Calculated properties

optB86b-vdW gives Mn3CuN (P-4m2) a calculated VBM–CBM gap of 0.0 eV.
WC predicts that a sheet of SnTiO3 (on the lattice of SnHfO3) has a calculated VBM–CBM gap of 1.8 eV.
DFT-r2SCAN predicts that HfTiC2 (Pmmn, No. 59) has a calculated VBM–CBM gap of 0.0 eV.
PBE0@PBE predicts that CaYAlO4 (I4mm) has a calculated VBM–CBM gap of 6.1 eV.
DFT-PBEsol predicts that YAuS2O8 (Amm2, No. 38) has a calculated VBM–CBM gap of 1.6 eV.
DFT-r2SCAN gives Fe2Si (P-3m1, No. 164) a calculated VBM–CBM gap of 0.0 eV.
HSE06@PBE predicts that Rb3As5O9 (P31m, No. 157) (on the lattice of Cs3As5O9) has a calculated VBM–CBM gap of 4.2 eV.
GW (G₀W₀@PBE) gives Ga2S2Se (Imm2, No. 44) (+1.2% biaxial strain in the (100) plane) a calculated VBM–CBM gap of 1.6 eV.
DFT-PBEsol gives MgSn3O4 (Pm) (on the lattice of MgZn3O4) a calculated VBM–CBM gap of 0.0 eV.
DFT (LDA) predicts that cubic InN (+2% uniaxial strain along [111], other dimensions held) has a calculated VBM–CBM gap of 0.0 eV. In experiments on unstrained InN (zincblende, F-43m), the band gap is 0.61 eV (direct).
rVV10 gives InGa2P3 (I-4m2, No. 119) a calculated VBM–CBM gap of 1.0 eV.
DFT-HSE06 predicts that ilmenite-type MnGeO3 (R-3, No. 148) has a calculated VBM–CBM gap of 3.6 eV.
DFT-r2SCAN predicts that Nb3RuCN2 (I4mm, No. 107) (at 2 GPa) has a calculated VBM–CBM gap of 0.0 eV.
DFT-PBEsol gives Sr2AgGaO4 (P4/mmm, No. 123) (+3% shear strain between [110] and [001]) a calculated VBM–CBM gap of 1.3 eV.
DFT-HSE06 gives Cs2CuScCl6 (P-3m1, No. 164) a calculated VBM–CBM gap of 3.6 eV.
DFT-HSE06 predicts that monoclinic Ga2S3 (Cc, No. 9) has a calculated VBM–CBM gap of 3.0 eV. When it is measured, the band gap is 3.2 eV.